LiMnP (Imma)
functional: r²SCAN+rVV10
formation energy from the elements: -0.73 eV atom⁻¹

MgSr₂F₆ (P3̄m1)
functional: HSE06 hybrid DFT
formation energy from the elements: -3.85 eV atom⁻¹

Rh₂MnV (Fm3̄m)
functional: r2SCAN meta-GGA
formation energy from the elements: -0.42 eV atom⁻¹

HfPbF₆ (R3̄m)
functional: HSE06 hybrid DFT
formation energy from the elements: -3.32 eV atom⁻¹

SrBeGe (P4/nmm)
functional: r2SCAN meta-GGA
formation energy from the elements: -0.38 eV atom⁻¹

cesium hexafluorotitanate (Fm3̄m)
functional: r²SCAN+U
formation energy from the elements: -3.52 eV atom⁻¹

boron oxide (P2₁/m)
functional: r²SCAN+rVV10
formation energy from the elements: -2.53 eV atom⁻¹
lab value: B2O3 (phase not stated): formation enthalpy = -1272.8 kJ/mol (298 K, crystalline)

Fe₂LaSr₂O₇ (I4/mmm)
functional: r2SCAN meta-GGA
formation energy from the elements: -2.63 eV atom⁻¹

Hf2Zr3N (P63/mmc)
functional: r2SCAN meta-GGA
formation energy from the elements: -0.64 eV atom⁻¹

TiCuLa₂O₆ (P2/m)
functional: r²SCAN+U
formation energy from the elements: -3.08 eV atom⁻¹

Ga₂RhSc (Cmcm)
functional: r2SCAN meta-GGA
formation energy from the elements: -0.81 eV atom⁻¹

ErV2B6 (P6/mmm)
functional: DFT (PBE)
formation energy from the elements: -0.72 eV atom⁻¹